| Crystal | Space group | Case | Method | Remark | E_form [eV] |
|---|---|---|---|---|---|
| La7Ir2Te2 | Imm2 | neutral Te-on-Ir antisite, 33-atom cell, from the pure elements | mBEEF | doubtful: it includes the strain energy of another functional's geometry | -1.1 |
| Ca₅P₃H | P6₃/mcm | neutral Ca vacancy (V(Ca)) (5-fold site), 36-atom cell, from the pure elements | hybrid DFT (HSE06) | doubtful: it includes the strain energy of another functional's geometry | 4.1 |